When C2 Mg1 Se1 Ti4 in P-6m2, No. 187 is calculated with DFT-r2SCAN, the net magnetic moment is 0.0 μB per atom.
When B3 Hf1 Ta1 in Cmcm, No. 63 is calculated with DFT-r2SCAN, the density is 12.51 g/cm³, the energy above competing phases is 18 meV/atom, the cohesive energy is 7.56 eV/atom and the states at Fermi level is 0.13 per eV per atom.